Compound  Case  Theory  Remark  Result
gaseous AsO(OH)2  name: dihydroxooxoarsenic  B2GP-PLYP-D3(BJ)//ωB97X-D3(BJ)  not checked against measurements  vertical ionization potential 10.59 eV; adiabatic ionization energy 8.86 eV; VEA 2.71 eV; adiabatic electron affinity EA_ad 3.41 eV; vertical photodetachment energy of the anion 3.84 eV
gaseous Mg(EtCp)  name: (ethylcyclopentadienyl)magnesium  CCSD(T)//ωB97X-D3(BJ)  not checked against measurements  vertical ionization potential 6.65 eV; adiabatic ionization energy 6.42 eV; VEA 0.81 eV; adiabatic electron affinity EA_ad 1.09 eV; vertical photodetachment energy of the anion 1.37 eV
gaseous PtMe(cod)  name: (1,5-cyclooctadiene)(methyl)platinum  ωB97M-V//ωB97X-D3(BJ)  not checked against measurements  vertical ionization potential 6.22 eV; adiabatic ionization energy 5.91 eV; VEA 0.42 eV; electron affinity (adiabatic, anion rearranged) 1.18 eV; E(neutral) − E(anion) at the rearranged anion geometry 1.88 eV
gaseous Se(NH2)(OiPr)  name: amido(isopropoxo)selenium  CCSD(T)//ωB97X-D3(BJ)  not checked against measurements  vertical ionization potential 8.64 eV; adiabatic electron affinity EA_ad 0.30 eV; vertical photodetachment energy of the anion 1.99 eV
gaseous BaI2  name: barium diiodide  B2GP-PLYP-D3(BJ)//ωB97X-D3(BJ)  not checked against measurements  vertical ionization potential 8.47 eV; adiabatic ionization potential with rearrangement of the cation 7.75 eV; adiabatic electron affinity EA_ad 1.18 eV
gaseous SnCl3(acac)  name: (acetylacetonato)trichlorotin  B2GP-PLYP-D3(BJ)//ωB97X-D3(BJ)  not checked against measurements  vertical ionization potential 9.70 eV; adiabatic ionization energy 9.03 eV; VEA 0.80 eV; adiabatic electron affinity EA_ad 1.99 eV; vertical photodetachment energy of the anion 3.29 eV
gaseous ZrCl3Br  name: bromotrichlorozirconium  ωB97M-V//ωB97X-D3(BJ)  -  vertical ionization potential 11.24 eV
gaseous Si(NMe2)  name: (dimethylamido)silicon  PBE0-D3(BJ)//ωB97X-D3(BJ)  not checked against measurements  vertical ionization potential 6.61 eV; adiabatic ionization energy 6.53 eV
gaseous FeBr  name: iron monobromide  ωB97M-V//ωB97X-D3(BJ)  not checked against measurements; a ground state's spin is unsure  vertical ionization potential 7.85 eV; adiabatic ionization energy 7.71 eV; VEA 1.78 eV; adiabatic electron affinity EA_ad 1.82 eV
gaseous CaF  name: calcium monofluoride  B2GP-PLYP-D3(BJ)//ωB97X-D3(BJ)  not checked against measurements  vertical ionization potential 5.92 eV; adiabatic ionization energy 5.88 eV; VEA 0.90 eV; adiabatic electron affinity EA_ad 0.94 eV; vertical photodetachment energy of the anion 0.96 eV
gaseous SiH(OEt)  name: ethoxohydridosilicon  ωB97M-V//ωB97X-D3(BJ)  not checked against measurements  vertical ionization potential 8.88 eV; adiabatic ionization energy 8.31 eV; VEA 0.08 eV; adiabatic electron affinity EA_ad 0.26 eV; vertical photodetachment energy of the anion 0.37 eV
gaseous GaEtCl  name: chloro(ethyl)gallium  CCSD(T)//ωB97X-D3(BJ)  not checked against measurements  vertical ionization potential 7.85 eV; adiabatic ionization energy 6.88 eV; VEA 1.42 eV; adiabatic electron affinity EA_ad 1.91 eV; vertical photodetachment energy of the anion 2.27 eV
gaseous VBr4  name: vanadium tetrabromide  CCSD(T)//ωB97X-D3(BJ)  not checked against measurements; a large triples correction  vertical ionization potential 8.37 eV; adiabatic ionization energy 8.39 eV; VEA 3.44 eV; adiabatic electron affinity EA_ad 3.86 eV; vertical photodetachment energy of the anion 4.12 eV
gaseous SnOCl  name: chlorooxotin  PBE0-D3(BJ)//ωB97X-D3(BJ)  not checked against measurements  vertical ionization potential 10.12 eV; adiabatic ionization potential with rearrangement of the cation 8.73 eV; VEA 2.66 eV; adiabatic electron affinity EA_ad 3.08 eV; vertical photodetachment energy of the anion 3.38 eV
gaseous Ge(SH)  name: (sulfanyl)germanium  PBE0-D3(BJ)//ωB97X-D3(BJ)  not checked against measurements  vertical ionization potential 7.44 eV; adiabatic ionization energy 7.39 eV; VEA 0.84 eV; adiabatic electron affinity EA_ad 1.01 eV; vertical photodetachment energy of the anion 1.13 eV
gaseous Rh(MeCp)(C2H4)2  name: bis(ethylene)(methylcyclopentadienyl)rhodium  PBE0-D3(BJ)//ωB97X-D3(BJ)  not checked against measurements  vertical ionization potential 7.19 eV; adiabatic ionization energy 6.69 eV
gaseous MoO(NMe2)2  name: bis(dimethylamido)oxomolybdenum  ωB97M-V//ωB97X-D3(BJ)  not checked against measurements  vertical ionization potential 6.39 eV; adiabatic ionization energy 6.35 eV; adiabatic electron affinity EA_ad 0.73 eV; vertical photodetachment energy of the anion 0.99 eV
gaseous AsMe2Ph  name: dimethyl(phenyl)arsine  r2SCAN-D4//ωB97X-D3(BJ)  not checked against measurements  vertical ionization potential 8.38 eV; adiabatic ionization energy 7.51 eV
gaseous BBr3(NCMe)  name: (acetonitrile)tribromoboron  B2GP-PLYP-D3(BJ)//ωB97X-D3(BJ)  not checked against measurements  vertical ionization potential 9.09 eV; adiabatic ionization energy 8.79 eV; VEA 0.10 eV; adiabatic electron affinity EA_ad 1.41 eV; vertical photodetachment energy of the anion 3.04 eV
gaseous HfO(OH)  name: hydroxooxohafnium  B2GP-PLYP-D3(BJ)//ωB97X-D3(BJ)  not checked against measurements  vertical ionization potential 7.33 eV; adiabatic ionization energy 7.26 eV; VEA 1.46 eV; adiabatic electron affinity EA_ad 1.52 eV; vertical photodetachment energy of the anion 1.57 eV
gaseous AlMe2(CF3)  name: dimethyl(trifluoromethyl)aluminium  PBE0-D3(BJ)//ωB97X-D3(BJ)  -  vertical ionization potential 10.31 eV; adiabatic ionization energy 9.19 eV
gaseous GaEt  name: ethylgallium  PBE0-D3(BJ)//ωB97X-D3(BJ)  -  vertical ionization potential 7.48 eV
gaseous GeHBr  name: bromogermylene  ωB97M-V//ωB97X-D3(BJ)  -  vertical ionization potential 9.45 eV
gaseous GeCl2(CO)  name: carbonyldichlorogermanium  r2SCAN-D4//ωB97X-D3(BJ)  not checked against measurements  vertical ionization potential 9.88 eV; adiabatic ionization energy 9.30 eV; VEA 0.66 eV; adiabatic electron affinity EA_ad 1.71 eV; vertical photodetachment energy of the anion 2.11 eV